PET-OMAD-S (machine-learned potential) predicts that tetragonal ordered AlAs₀.₅Sb₀.₅ (space group P4̄m2) (ε_biax = +2.4% in the (001) plane, all other strains zero) has an energy relative to the unstrained cell of 11.61 meV/atom and a mean in-plane stress, positive in tension of 2.827 GPa.
TM predicts that tetragonal KMg₄SbBi₂ (space group P4/mmm) (+2.4% strain along [001], no Poisson relaxation) has an energy relative to the unstrained cell of 2.058 meV/atom and a uniaxial stress, positive in tension of 0.921 GPa.
MACE-MPA-0 (machine-learned potential) predicts that tetragonal Ba₃Lu₂O₇ (space group I4/mmm) (ε_biax = +2% in the (110) plane, all other strains zero) has an energy relative to the unstrained cell of 7.822 meV/atom and a mean in-plane stress, positive in tension of 3.455 GPa.
PBEsol gives orthorhombic Hf₂CrN₃ (space group Immm) (-1.5% (001) biaxial strain) (remark: doubtful: two programs disagree under PBEsol) an energy relative to the unstrained cell of 7.745 meV/atom.
r2SCAN+D3(BJ) gives CuAgAl2C2O2Cl8 (space group P1) (+1.5% uniaxial strain along [010], other dimensions held) an energy relative to the unstrained cell of 0.523 meV/atom and a uniaxial stress, positive in tension of 0.460 GPa.
PBEsol predicts that monoclinic Cs₂WO₂S₂ (space group C2/c) (ε_biax = -2.25% in the (001) plane, all other strains zero) has an energy relative to the unstrained cell of 3.802 meV/atom and a mean in-plane stress, positive in tension of -1.028 GPa.
PBEsol gives monoclinic Sr₄GeTeI₂ (space group P2/m) (under uniaxial strain of -3% in the [100] direction) an energy relative to the unstrained cell of 3.934 meV/atom and a uniaxial stress, positive in tension of -1.119 GPa.
PBEsol gives rhombohedral ordered SnS₀.₂₅Se₀.₇₅ (space group R3̄m) (-3.6% strain along [11̄00], no Poisson relaxation) an energy relative to the unstrained cell of 10.63 meV/atom and a uniaxial stress, positive in tension of -3.841 GPa.
r2SCAN gives tetragonal Zr₂N₂O (space group I4/mmm) (-0.8% (001) biaxial strain) an energy relative to the unstrained cell of 1.634 meV/atom and a mean in-plane stress, positive in tension of -1.692 GPa.
optB88-vdW predicts that trigonal TiSnPtS₆ (space group P3m1) (shear strain of +1.8% between the [11̄00] and [112̄0] directions) (remark: doubtful: the cells may differ in a second way, such as a distortion that only some of them made, so their differences needn't come from the stated change) has an energy relative to the unstrained cell of 1.036 meV/atom.
LAK gives tetragonal MgInBr₂Cl (space group P4/mmm) (under uniaxial strain of +2% in the [110] direction) an energy relative to the unstrained cell of 1.238 meV/atom and a uniaxial stress, positive in tension of 0.748 GPa.
PBEsol+D3 gives B1 MgSe (under uniaxial strain of -1% in the [111] direction) an energy relative to the unstrained cell of 0.751 meV/atom and a uniaxial stress, positive in tension of -1.114 GPa.
r2SCAN gives rhombohedral ordered Ba₀.₅Sr₀.₅SeO₃ (space group R3̄) (under uniaxial strain of +1.5% in the [11̄00] direction) an energy relative to the unstrained cell of 0.747 meV/atom and a uniaxial stress, positive in tension of 0.908 GPa.
LDA gives tetragonal Ba₂Zn₂AsSbF₂ (space group P4mm) (under uniaxial strain of -0.5% in the [100] direction) an energy relative to the unstrained cell of 0.080 meV/atom and a uniaxial stress, positive in tension of -0.327 GPa.
PBEsol gives argutite (GeO₂) (-1% (110) biaxial strain) an energy relative to the unstrained cell of 4.010 meV/atom and a mean in-plane stress, positive in tension of -6.797 GPa.
PET-MAD-S 1.6+D3(BJ) (machine-learned potential) predicts that cubic PoO₂ (space group Fm3̄m) (ε_biax = +3% in the (001) plane, all other strains zero) has an energy relative to the unstrained cell of 31.99 meV/atom and a mean in-plane stress, positive in tension of 11.87 GPa.